Calculated properties

According to r2SCAN meta-GGA, Ni5Pd4 [I4/mmm] has a V/N of 12.7 Å^3/atom.